First-principles data

BeReO3 (R-3c) by r2SCAN → volume 9.6 Å³ per atom
tetragonal EuPaO4 (No. 141) by r2SCAN → volume 13.2 Å³ per atom